Simulation summary

CuAl2-type Cr<sub>2</sub>B, (1 0 1) surface plane, 6.5 Å film; MACE-MPA-0 (machine-learned potential); surface energy: 3.21 J/m2
Sr2CuO2ClBr (I4mm), (100) surface, 7.9 Å film; r²SCAN; mean distance to the nearest neighbour: 2.405 Å; distance between the film's outermost nuclei: 7.076 Å; shortest distance between two atoms: 1.913 Å